Simulation summary

When BN (cubic, F-43m) is measured, the electron affinity is -0.3 eV. We ran PBE on the (110) c-boron nitride surface (thickness t = 5.1 Å) and found that its electron affinity is 3.89 eV. When Cl substituting for O in montroydite (HgO) (space group Pnma) (1 in 16) is calculated with SevenNet-0+D3(BJ) (machine-learned potential), the ΔE_sub is 0.40 eV. We ran PBEsol on neutral O(i) in Hf5CN4 (space group R-3m, no. 166) (30-atom supercell, referenced to the pure elements) and found that its formation enthalpy is -0.52 eV. When YPtGe (space group F-43m, no. 216) is calculated with SCAN, the volume per atom is 21.6 Å³/atom.